DFT results

According to SCAN+rVV10, the (100) surface of SrTiIr in P4/nmm (4.3 Å film) has an E_vac − E_F of 2.67 eV.

At the r²SCAN level, the (110) Au₂MgSc₃ surface in P4/mmm, No. 123 (film thickness 9.7 Å) shows an E_vac − E_F of 3.84 eV.

At the EV93 level, the (100) CaHf₂Ir₂ surface in I4/mmm, No. 139 (film thickness 6.6 Å) shows an E_vac − E_F of 3.29 eV.

According to r2SCAN-L, the (100) As₂BaIrNi surface in I-4m2, No. 119 (film thickness 10.0 Å) has an E_vac − E_F of 3.43 eV.

According to vdW-DF2, a (100) surface slab of InRh₂Sn (thickness ≈ 9 Å, indexed as {110} in the underlying cubic cell, Ga substituted for the outermost In) has an E_vac − E_F of 4.56 eV.

According to HSE, the (010) surface of YC (yttrium monocarbide) in C2/m, No. 12 (film thickness 5.2 Å) has an E_vac − E_F of 3.13 eV.

According to r²SCAN, the (110) surface of ZrWO4 in I41/amd (3.5 Å film) has an E_vac − E_F of 3.37 eV.

At the BEEF-vdW level, the (100) ScTe₂Y₂ surface in P4/mbm, No. 127 (film thickness 12.0 Å) shows an E_vac − E_F of 3.69 eV.

According to TM, the (110) HfRuSb surface in F-43m, No. 216 (film thickness 17.7 Å) has an E_vac − E_F of 4.10 eV.

At the HSE level, the (001) Mn₄NbP₂ surface in P4₂/mnm, No. 136 (film thickness 9.0 Å) shows an E_vac − E_F of 4.26 eV.

According to TASK, the (001) Ga₂Os surface in Fddd, No. 70 (film thickness 8.7 Å) has an E_vac − E_F of 4.24 eV.

At the r²SCAN level, a (110) surface slab of RuV (about 8 Å thick, with copper in place of the outermost ruthenium) shows an E_vac − E_F of 4.33 eV.

At the r²SCAN level, the (110) AlCuNb surface in I4mm, No. 107 (film thickness 8.1 Å) shows an E_vac − E_F of 4.32 eV.

According to HSE, the (11-20) surface of Mg3Hf2 in R-3m (11.1 Å film) has an E_vac − E_F of 3.33 eV.

At the WC level, the (100) PtRh₂ surface in I4/mmm, No. 139 (film thickness 4.1 Å) shows an E_vac − E_F of 4.53 eV.

According to GGA-PBEsol, the (11-20) AlAuC₂V₄ surface in P-6m2, No. 187 (film thickness 7.2 Å) has an E_vac − E_F of 4.03 eV.

At the vdW-DF2 level, Br on the Se site (next to 2 Mo and 1 W) in a sheet of ordered W₀.₅Mo₀.₅SSe (sublattice concentration 1/12) (remark: doubtful) shows an E_vac − E_F of 5.04 eV.

At the HSEsol level, the (10-10) Co₂La₆Rh surface in P-31m, No. 162 (film thickness 12.1 Å) shows an E_vac − E_F of 2.77 eV.

At the LDA level, the (100) B₂Co₂Hf surface in I4/mmm, No. 139 (film thickness 5.1 Å) shows an E_vac − E_F of 4.85 eV.

According to r²SCAN, the (001) CLa₆N₂ surface in P-1, No. 2 (film thickness 8.3 Å) has an E_vac − E_F of 2.61 eV.

At the AM05 level, a (100) surface slab of ordered In₀.₂₅Ga₀.₇₅ (approximately 8 Å in thickness, {110}-oriented with respect to the parent tetragonal axes) shows an E_vac − E_F of 3.94 eV.

At the GGA-PBEsol level, the (101) surface of BaScAs in P4/nmm (4.0 Å film) shows an E_vac − E_F of 3.09 eV.

At the r2SCAN+SOC level, the (110) L21 GaRu₂V surface (film thickness 4.2 Å) shows an E_vac − E_F of 4.76 eV.

At the r2SCAN+rVV10 level, the (100) surface of SrNi2Si in Pmmn (7.9 Å film) shows an E_vac − E_F of 3.37 eV.